First-principles data

| Compound | Symmetry | System | Method | Plasma frequency of the conduction electrons [eV] |
|---|---|---|---|---|
| NaS4Sc3 | P63mc | - | r²SCAN+rVV10, from the optical spectrum | 2.36 |
| CaN4Ti3 | P63/mmc | - | r²SCAN, from the optical spectrum | 2.22 |
| Ge2N8Ti9 | P-3m1 | - | r²SCAN, from the optical spectrum | 3.48 |
| GaHg2Mg5 | I4/mcm | - | r²SCAN, from the optical spectrum | 5.74 |
| Ba3FeMoO9W | P4mm | wavelength: 555, thickness: 200 | r²SCAN, from the optical spectrum | 2.43 |
| Cs2ORb | P-3m1 | - | r²SCAN, from the optical spectrum | 2.05 |
| Al12W5N13 | I-4m2 | - | r²SCAN, from the optical spectrum | 1.85 |
| In3Se | R-3m | - | r²SCAN+rVV10, from the optical spectrum | 5.85 |
| WC-type AsTa | - | - | r²SCAN+rVV10, from the optical spectrum | 1.92 |
| BiIn | I41md | - | r²SCAN, from the optical spectrum | 6.26 |
| S3ScTh | Cmcm | - | r²SCAN, from the optical spectrum | 2.19 |
| LiMgN7Nb4Zn | R3m | - | r²SCAN, from the optical spectrum | 3.16 |
| K2MgSb | P4/nmm | - | r²SCAN, from the optical spectrum | 1.97 |
| Bi4Li3MgSn4Y4 | P-42m | - | r²SCAN+rVV10, from the optical spectrum | 3.93 |
| CaTe3Y2 | Immm | - | r²SCAN, from the optical spectrum | 4.41 |
| oP10-B4Cr | - | - | r²SCAN, from the optical spectrum | 2.20 |
| Cu2OTi3 | P4132 | - | r²SCAN, from the optical spectrum | 1.09 |
| ScInO | R-3m | - | r²SCAN, from the optical spectrum | 4.59 |
| Zn3Ga9O16 | P-4m2 | - | r²SCAN, from the optical spectrum | 2.50 |
| Sc11TiO16 | I4/mmm | - | r²SCAN, from the optical spectrum | 3.25 |
| AlLa3O5 | P4/mmm | - | r²SCAN, from the optical spectrum | 3.50 |
| CaHf3N4 | Pm-3m | - | r²SCAN, from the optical spectrum | 6.53 |
| C6F5Sr3 | P-6m2 | - | r²SCAN, from the optical spectrum | 3.47 |
| CsCl-type HfPt | - | - | r²SCAN, from the optical spectrum | 6.97 |